First-principles data

Rh6Sn5B2 (space group P-62m)
functional: phonons alone in r2SCAN, at 300 K
r2SCAN electron mean free path at 300 K: 13.2 nm

C14 Laves phase Au2K
functional: isotropic Eliashberg theory in PBEsol
superconducting critical temperature Tc from the isotropic Eliashberg equations: 0.0 K

Nb6SnBi (space group Pm-3), (201) surface
functional: PBEsol
E_surf: 2.1 J/m²

rhombohedral magnesium indium selenide (space group R-3m)
functional: HSE06
calculated minimum vertical gap between the valence and conduction bands: 1.29 eV

MgScAlO4 (space group R3m)
functional: r2SCAN
formation energy per atom: -3.4 eV/atom

monoclinic RbB2F7 (space group Cm)
functional: r2SCAN
remark: without LO-TO splitting
top zone-centre optical mode: 1258 cm^-1

orthorhombic Al9Ir3Pa2 (space group Cmcm)
functional: PBEsol
maximum local magnetic moment: 0.66 Bohr magnetons
spontaneous magnetization: 0.09 T
unsigned degree of spin polarisation at EF: 78 %
E(lowest non-FM order) − E(FM): 12 meV per magnetic atom

LuSc2Te3 (space group P63/mmc)
functional: r2SCAN
total magnetic moment per atom: 0.0 μB per atom